1. CsFeTe₂ (C2/c, monoclinic): DFT (PBE) Cs-site bond length averaged over the 8 nearest neighbours 3.990 Å